First-principles data

[r²SCAN+U shifted to the HSE06 gap] CoRuO4 (space group #14): theoretical E_onset − E_g = 0.09 eV, energy at which direct absorption first reaches 10 per micrometre = 1.78 eV, optical absorption coefficient for vertical transitions at a wavelength of 589 nm = 40 per μm, photovoltaic efficiency limit of a 0.5 μm film from direct optical transitions = 27.2 %
[r²SCAN+rVV10 shifted to the HSE06 gap] Zn3TeSe2 (space group #9): theoretical E_onset − E_g = 0.08 eV, energy at which direct absorption first reaches 10 per micrometre = 3.53 eV, optical absorption coefficient for vertical transitions at a wavelength of 589 nm = 0.00 per μm, photovoltaic efficiency limit of a 0.5 μm film from direct optical transitions = 14.9 %
[r²SCAN shifted to the HSE06 gap] CuV3O8 (space group P-1): theoretical E_onset − E_g = 0.18 eV, energy at which direct absorption first reaches 10 per micrometre = 2.66 eV, optical absorption coefficient for vertical transitions at a wavelength of 589 nm = 0.00 per μm, photovoltaic efficiency limit of a 0.5 μm film from direct optical transitions = 8.7 %
[r²SCAN shifted to the HSE06 gap] Na3Ca3GaP4 (space group #186): theoretical E_onset − E_g = 0.31 eV, energy at which direct absorption first reaches 10 per micrometre = 2.94 eV, optical absorption coefficient for vertical transitions at a wavelength of 589 nm = 1.6 per μm, photovoltaic efficiency limit of a 0.5 μm film from direct optical transitions = 22.6 %